Simulation summary

We ran rVV10 on In3N2 [R-3m] and found that its density of states within about 0.2 eV of the Fermi energy is 0.170 states/eV per atom, its G_VRH is 44.61 GPa, its VRH-averaged elastic modulus E is 114.7 GPa, its C11 is 169.8 GPa, its C12 is 63.24 GPa and its C13 is 42.10 GPa.

We ran DFT (PBEsol) on Co2NiGe2 [R3m] (pressure: 4 GPa) and found that its density of states within about 0.2 eV of the Fermi energy is 0.490 states/eV per atom.

When Ge2In2S5 [P-3m1] is calculated with HSE06 hybrid DFT, the density of states within about 0.2 eV of the Fermi energy is 0.156 states/eV per atom.

When MgAg2Al2 [C2/m] (pressure: 1.5 GPa) is calculated with DFT-LDA, the density of states within about 0.2 eV of the Fermi energy is 0.242 states/eV per atom.

When W2Ag [Fmmm] is calculated with SCAN, the density of states within about 0.2 eV of the Fermi energy is 0.664 states/eV per atom and the avg. Fermi velocity vF is 5.396 10⁵ m/s.

When Ti4N [Pm-3m] is calculated with HSE06 hybrid DFT, the density of states within about 0.2 eV of the Fermi energy is 0.712 states/eV per atom.

We ran DFT-LDA on Cu4PtAl5 [P4/mmm] (using the Ir4PtAl5 cell parameters) and found that its density of states within about 0.2 eV of the Fermi energy is 0.313 states/eV per atom.

When ScWO4 [Cmmm] (using the DyWO4 cell parameters) is calculated with HSE06 hybrid DFT (remark: doubtful: the cells may be in different spin or electronic states, so their differences needn't come from the stated change), the density of states within about 0.2 eV of the Fermi energy is 0.467 states/eV per atom.

When Mn2B2Si [Cmmm] ((001) plane strained biaxially by -0.8%) is calculated with DFT-LDA, the density of states within about 0.2 eV of the Fermi energy is 0.510 states/eV per atom.

We ran AM05 on CdSe [Fm-3m] (-2% biaxial strain in the (001) plane) and found that its density of states within about 0.2 eV of the Fermi energy is 0.248 states/eV per atom and its avg. Fermi velocity vF is 4.362 10⁵ m/s.

When Cu8Ga [I4/mmm] is calculated with optPBE-vdW, the density of states within about 0.2 eV of the Fermi energy is 0.304 states/eV per atom.

When ScMn2Si2 [I4/mmm] (using the DyMn2Si2 cell parameters) is calculated with HSE06 hybrid DFT, the density of states within about 0.2 eV of the Fermi energy is 0.261 states/eV per atom, the spin polarisation in the vicinity of the Fermi level is -26.17 % and the largest single-site spin moment (m_max) is 3.989 μ_B.

When Rb2MnI5Br [I4mm] is calculated with PBEsol+SOC, the density of states within about 0.2 eV of the Fermi energy is 0.309 states/eV per atom, the largest single-site spin moment (m_max) is 3.333 μ_B and the maximum absolute local orbital moment is 0.099 μ_B.

We ran vdW-DF-cx on Ba2IrZnO6 [Fm-3m] (+2% biaxial strain in the (001) plane) (remark: not the ground state) and found that its density of states within about 0.2 eV of the Fermi energy is 0.412 states/eV per atom, its spin polarisation in the vicinity of the Fermi level is 26.59 % and its largest single-site spin moment (m_max) is 1.217 μ_B.

When Mo2PtNi [I4/mmm] is calculated with r2SCAN meta-GGA, the density of states within about 0.2 eV of the Fermi energy is 0.950 states/eV per atom, the avg. Fermi velocity vF is 3.711 10⁵ m/s, the Drude ħω_p (rms average over x, y and z) is 5.619 eV, the ωp (basal plane) is 5.848 eV, the c-axis Drude plasma frequency is 5.130 eV and the direction-averaged resistivity scaling figure of merit (ρ0λ) is 8.452 10⁻¹⁶ Ω m².

We ran WC on SrMgLa2 [Fm-3m] and found that its density of states within about 0.2 eV of the Fermi energy is 1.061 states/eV per atom and its avg. Fermi velocity vF is 3.260 10⁵ m/s.